Within DFT (PBEsol), a V_As (q = 0) center (site 5 of 5) in In4Ga2PAs5 (Pmm2, #25) (supercell size: 24 atoms) (remark: doubtful) is found to have a total spin magnetic moment of the cell of 0.399 Bohr magnetons and a max. atomic spin moment m_s of 0.036 Bohr magnetons.

A Re_Ta center in M-yttrium orthotantalate (C2/c, #15) (1 of 4 replaced) was studied in DFT (PBEsol), where its total spin magnetic moment of the cell equals 2 Bohr magnetons and its max. atomic spin moment m_s equals 0.923 Bohr magnetons.

Within r²SCAN+rVV10, a Te_W (q = 0) center (site 2 of 2) in W2CrSe4Te2 (P3m1, #156) (supercell size: 36 atoms) (remark: doubtful: the moment doesn't fit the electron count, so bands are partly filled on this k-mesh) is found to have a total spin magnetic moment of the cell of 9.625 Bohr magnetons and a max. atomic spin moment m_s of 3.073 Bohr magnetons.

A Ca_Nb center in B-diniobium pentoxide (1 of 8 replaced) was studied in DFT (PBEsol), where its total spin magnetic moment of the cell equals 3 Bohr magnetons and its max. atomic spin moment m_s equals 0.736 Bohr magnetons.

A Fe_Cu center in chalcopyrite copper aluminum selenide (1 of 8 replaced) was studied in vdW-DF-cx, where its total spin magnetic moment of the cell equals 3.032 Bohr magnetons and its max. atomic spin moment m_s equals 2.823 Bohr magnetons.

A V_I (q = 0) center (next to 1 Zr) in CuZrI6 (C2, #5) (supercell size: 32 atoms) was studied in DFT-LDA (remark: doubtful: the moment doesn't fit the electron count, so bands are partly filled on this k-mesh), where its total spin magnetic moment of the cell equals 2.862 Bohr magnetons and its max. atomic spin moment m_s equals 0.257 Bohr magnetons.

A Rb_i (q = 0) center in RbMg4Sb3 (R-3m, #166) (supercell size: 32 atoms) was studied in HSE06 hybrid DFT (remark: doubtful), where its total spin magnetic moment of the cell equals 0.000 Bohr magnetons and its max. atomic spin moment m_s equals 0.000 Bohr magnetons.

Within vdW-DF-cx, a N_O center (site 4 of 5) in LiC2H3O5 (P1, #1) (1 of 20 replaced) is found to have a total spin magnetic moment of the cell of 1 Bohr magnetons and a max. atomic spin moment m_s of 0.282 Bohr magnetons.

Within BLYP, a Sb_Ge center in BeHgGeSe4 (I-4, #82) (1 of 5 replaced) (remark: doubtful: the moment doesn't fit the electron count, so bands are partly filled on this k-mesh) is found to have a total spin magnetic moment of the cell of 0.633 Bohr magnetons and a max. atomic spin moment m_s of 0.078 Bohr magnetons.

Within r²SCAN+rVV10, a Pt_Mn center in MnGa4 (Im-3m, #229) (1 of 8 replaced) (remark: doubtful) is found to have a total spin magnetic moment of the cell of 1.621 Bohr magnetons.

An Al_i (q = 0) center in Ga2Al3BAs6 (Cm, #8) (supercell size: 72 atoms) was studied in r²SCAN+D3(BJ), where its total spin magnetic moment of the cell equals 1 Bohr magnetons and its max. atomic spin moment m_s equals 0.089 Bohr magnetons.

Within optB86b-vdW, a neutral Al vacancy (site 2 of 6) in YInAl6N8 (Pm) (32-atom cell) is found to have a total spin magnetic moment of the cell of 1.004 Bohr magnetons and a max. atomic spin moment m_s of 0.421 Bohr magnetons.